Simulation summary

NaAg3Ge2O6 in #193
functional: r2SCAN meta-GGA
magnetization M: 0.0 μB per atom